Q: What does HSE06 hybrid DFT give for W substituting for Hf (WHf) in baddeleyite-type HfO₂ (using elemental reference phases for the atomic chemical potentials) (remark: a hybrid suits this metal reservoir poorly; not checked against measurements)?
A: The formation energy in the -2 charge state with the Fermi level at the valence band maximum is 16.90 eV.